Simulation summary

splitting of chemisorbed SiH₂I₂ into adsorbed SiH₂I and an iodine adatom on Si-terminated TaSi₂(101̄2) by RPBE//rev-vdW-DF2 (remark: it probably has a faster way to split; the top lies below the separated reactants or products) => E_TS − E_IS, with the adsorbed reactant as initial state -0.01 eV, saddle-point energy with respect to the gaseous reactant 0.05 eV
IrF₆* → IrF₅* + F* on Ir(111) precovered with 3.9 NH/nm², lateral cell area: 1.03 nm² by rev-vdW-DF2 (remark: this method missed its lab check on clean surfaces' barriers; the layer has a lower arrangement that the search missed; the barrier may be far too high, as the path may not begin at the reactant's lowest pose; the search may have missed a lower arrangement of the layer) => E_TS − E_IS, with the adsorbed reactant as initial state 0.40 eV, saddle-point energy with respect to the gaseous reactant -2.62 eV, TS energy shift, covered minus clean surface, gas-referenced -0.45 eV
dissociation of adsorbed SiH₃SiH₂SiH₂ into adsorbed SiH₃SiH₂ and SiH₂ on the Si-terminated CoSi₂(111) surface by RPBE//rev-vdW-DF2 (remark: a pose with a barely broken bond is lower) => E_TS − E_IS, with the adsorbed reactant as initial state 0.24 eV
decomposition RhI* → Rh* + I* on the Si-terminated RhSi(011) slab (MnP prototype, axes b < a < c) by r2SCAN+rVV10//rev-vdW-DF2 (remark: the same calculation in rev-vdW-DF2 missed its lab check; the top lies below the separated reactants or products) => E_TS − E_IS, with the adsorbed reactant as initial state 0.56 eV
the reaction CH3NH2* → CH2NH2* + H* on Si-terminated NbSi2(10-12) by RPBE//rev-vdW-DF2 (remark: the surface itself rearranges) => E_TS − E_IS, with the adsorbed reactant as initial state 1.59 eV
reaction Ru(dmpd)* → Ru(CH3C(CH2)CC(CH2)CH3)* + H* on Ru(10-11), dmpd: 2,4-dimethylpentadienyl by r2SCAN+rVV10//rev-vdW-DF2 (remark: the same calculation in rev-vdW-DF2 missed its lab check) => E_TS − E_IS, with the adsorbed reactant as initial state 0.88 eV
reaction Ta((CH3)3CN)(N(CH3)2)2* → Ta(N(CH3)2)2* + (CH3)3CN* on N-terminated ε-TaN(10-11) by RPBE//rev-vdW-DF2 (remark: the saddle has no imaginary mode on a rigid slab) => E_TS − E_IS, with the adsorbed reactant as initial state 1.19 eV
the reaction MoOI2* → MoI2* + O* on Si-terminated tetragonal MoSi2(112) by rev-vdW-DF2 (remark: this method missed its lab check) => E_TS − E_IS, with the adsorbed reactant as initial state 0.33 eV